DFT results

compound	case	functional	remark	common logarithm of the zero-point-corrected back-reaction rate in s⁻¹ at 125 °C	common logarithm of the zero-point-corrected back-reaction rate in s⁻¹ at 400 °C
Si dangling bond (Si₂Ge back-bonds) near the interface of HfO2/SiO2 with Si0.75Ge0.25(001) strained to the Si lattice	0.4 Å into the Si0.75Ge0.25 from interface 1, the upper (001) face of Si0.75Ge0.25 against SiO2, total charge -1, reaction: Si-H → H in one of that atom's back bonds	r²SCAN + transition-state theory with a kT/h prefactor	one path at one site in one model; the bonds that change differ from those named; the same calculation in HSE06 missed its lab check	9.3	11.0